Simulation summary

PBE+D3(BJ) gives Sb2Te3 (Pnma) (-1.2% uniaxial strain along [001]) (remark: doubtful) a mh* (harmonic average over directions) of 0.720 m0. When unstrained Sb2Te3 (R-3m) is measured, the hole mass is 0.34 m_e (lower valence band, pocket principal axis m2).